Crystal	Space group	System	Method	Result
monoclinic SnCdAg2S4	#6	tin-119 Mössbauer spectra	r2SCAN+rVV10	Sn Mössbauer shift δ (w.r.t. CaSnO3 or SnO2) 1.52 mm/s; quadrupole splitting ΔE_Q of Sn 0.98 mm/s; V_zz at the Sn nucleus -11.6 ×10²¹ V/m²; tin electric field gradient (EFG) asymmetry parameter 0.36
tetragonal SnAg15Mg4	#123	tin-119 Mössbauer spectra	r²SCAN	Sn Mössbauer shift δ (w.r.t. CaSnO3 or SnO2) 2.06 mm/s
orthorhombic SnInLaCa	#47	tin-119 Mössbauer spectra	r²SCAN	Sn Mössbauer shift δ (w.r.t. CaSnO3 or SnO2) 2.04 mm/s; quadrupole splitting ΔE_Q of Sn 1.50 mm/s; V_zz at the Sn nucleus -17.0 ×10²¹ V/m²; tin electric field gradient (EFG) asymmetry parameter 0.63
Ag5Sn2	C2/c	119Sn Mössbauer spectrum	r²SCAN	Sn Mössbauer shift δ (w.r.t. CaSnO3 or SnO2) 2.32 mm/s; quadrupole splitting ΔE_Q of Sn 0.45 mm/s; V_zz at the Sn nucleus -5.30 ×10²¹ V/m²; tin electric field gradient (EFG) asymmetry parameter 0.39
tetragonal SnZnPt2Ba	#119	tin-119 Mössbauer spectra	r²SCAN	Sn Mössbauer shift δ (w.r.t. CaSnO3 or SnO2) 1.83 mm/s; quadrupole splitting ΔE_Q of Sn 0.62 mm/s; V_zz at the Sn nucleus -7.49 ×10²¹ V/m²; tin electric field gradient (EFG) asymmetry parameter 0.00
Zr3CoAl3Sn2	P-62m	119Sn Mössbauer spectrum	r²SCAN	Sn Mössbauer shift δ (w.r.t. CaSnO3 or SnO2) 1.61 mm/s; quadrupole splitting ΔE_Q of Sn 0.64 mm/s; V_zz at the Sn nucleus -7.73 ×10²¹ V/m²; tin electric field gradient (EFG) asymmetry parameter 0.00
tetragonal SnHgCuAgSe4	#82	tin-119 Mössbauer spectra	r2SCAN+rVV10	Sn Mössbauer shift δ (w.r.t. CaSnO3 or SnO2) 1.84 mm/s; quadrupole splitting ΔE_Q of Sn -0.15 mm/s; V_zz at the Sn nucleus 1.80 ×10²¹ V/m²; tin electric field gradient (EFG) asymmetry parameter 0.00
tetragonal SnInMg14	#123	tin-119 Mössbauer spectra	r²SCAN	Sn Mössbauer shift δ (w.r.t. CaSnO3 or SnO2) 2.13 mm/s